Simulation summary

## cristobalite-like GeSe2 (I-42d, tetragonal), -1.6% uniaxial strain along [100]
DFT (LDA) results
hole eff. mass (directional harmonic avg.): 0.362 m_e

## ordered GaSe0.25S0.75 (Pm, monoclinic)
SevenNet-l3i5 (machine-learned potential) results
compression modulus: 27 GPa

## W3HfO8 (Immm, orthorhombic), on the lattice of HfTi3O8
DFT-PBE results
DOS within ~0.4 eV of EF: 0.367 states/eV per atom

## AlSc5N6 (C2/m, monoclinic)
DFT-r2SCAN results
volume: 11.0 Å³/atom

## NbZr5N6 (P-3m1, trigonal)
PBE+SOC results
DOS within ~0.4 eV of EF: 0.355 states/eV per atom

## LuNbS4 (I-4m2)
MACE-MPA-0 (machine-learned potential) results
remark: without LO-TO splitting
highest phonon wavenumber at q = 0 (without LO–TO splitting): 332 1/cm

## NiCo2Si6 (I4/mmm, tetragonal)
DFT (LDA) results
DOS within ~0.2 eV of EF: 0.237 states/eV per atom

## SrNa2SiS4 (P-421m, tetragonal)
DFT-PBEsol results
formation energy: -1.22 eV per atom

## BiSn (Fm-3m, cubic)
DFT-r2SCAN results
DOS within ~0.2 eV of EF: 0.514 states/eV per atom
G_Hill: 25.67 GPa
Hill-averaged Young's modulus: 66.00 GPa
elastic tensor component C11: 122.1 GPa
elastic tensor component C12: 16.00 GPa
elastic tensor component C44: 15.04 GPa

## RuHfPb2O6 (I4mm, tetragonal)
SevenNet-0 (machine-learned potential) results
lowest optical-branch frequency at the BZ center (negative for an imaginary mode): -66.35 1/cm

## TiZr2N3 (P-3m1, trigonal), -1% biaxial strain in the (0001) plane
DFT-PBE results
DOS within ~0.2 eV of EF: 0.340 states/eV per atom

## PbCd2SeTe2 (Imm2), at 4 GPa
HSE06@PBE results
calculated bandgap energy: 1.51 eV